crystal, space group, case, method, result, experimental value
calcite-type FeBO3, R-3c, spins alternating (0001) planes, r²SCAN, crystal density 4.269 g/cc; average nearest-neighbor distance 1.509 Å, "FeBO3 (trigonal, R-3c): density = 4.28 g/cm³ (298 K, X-ray density)"
fcc iridium, Fm-3m, -, PW91, density of electronic states g(E) within roughly 0.2 eV on either side of the Fermi level 0.965 states/eV per atom; mean Fermi speed 7.622 10⁵ m/s; shear modulus (VRH average) 215.5 GPa; VRH-averaged elastic modulus E 535.0 GPa; single-crystal elastic constant C11 574.8 GPa; single-crystal elastic constant C12 230.1 GPa, "shear modulus = 209 GPa (polycrystal, 298 K), Young's modulus = 528 GPa (fcc, 293 K), C11 = 580 GPa (single crystal, 300 K), C12 = 242 GPa (single crystal, 300 K)"
Zn2SSe, R3m, -, PBE, electron effective mass 0.13 mₑ, -
CrCo3Si4 (chromium cobalt silicide), R3, -, PET-OMat-S (machine-learned potential), shear modulus (VRH average) 102.4 GPa; VRH-averaged elastic modulus E 260.9 GPa; single-crystal elastic constant C11 327.4 GPa; single-crystal elastic constant C12 116.2 GPa; single-crystal elastic constant C13 132.4 GPa; single-crystal elastic constant C33 314.2 GPa, -